Computed values

| formula | space group | case | theory | remark | H adsorption energy (RPBE) [eV] | energy of adsorption of CH3 (GGA-RPBE) [eV] | RPBE-calculated ΔE_ads(H) − ΔE_ads(CH3) [eV] |
|---|---|---|---|---|---|---|---|
| Na3RhAu2Sn3 | P-62m | (11-21) surface, slab: large | RPBE | relaxed again to a volume 9% larger than its try's | -0.22 | 0.86 | -1.08 |